First-principles data

Sc₃Ti₄ (P6₃/m, #176) was studied in r²SCAN, where its formation enthalpy equals 0.08 eV per atom.
Within r2SCAN+U+rVV10, CsMn2PdBr8 (P-1) is found to have a net magnetization of 0.00 Bohr magnetons per atom.
Within r2SCAN+U, CaCu3Ga2Sb2O12 (Pn-3) is found to have a net magnetization of 0.15 Bohr magnetons per atom.
Within r2SCAN+U, calcium ferrite-type NaTi₂O₄ is found to have an absorption cross section per unit volume of a small sphere in water from 400 to 700 nm of 1.7 μm²/μm³ and an absorption cross section per unit volume of a small sphere in water from 700 to 1350 nm of 7.3 μm²/μm³.